We ran DD-PBE0 + transition-state theory with r²SCAN prefactors on H interstitial in amorphous InGaZnO₄ (168-atom supercell, sample 4) (remark: a learned potential made the glass; the activation energy is too high, to judge by measurements) and found that its log10 of the frequency factor D0 for diffusion in cm²/s, charge +1, 100–400 °C is -0.5.